Formula, System, Functional, Remark, "κ_L (300 K, defect mass perturbation only) [W/(m·K)]"
zinc-blende AlAs, "aluminum-site hafnium (Hf_Al), charge +1, no free-carrier scattering, 1e20 defects/cm³", HSE06 (partly with r2SCAN force constants) + T-matrix and Boltzmann transport, the same calculation in r2SCAN missed its lab check on dopants that give free carriers, 33.0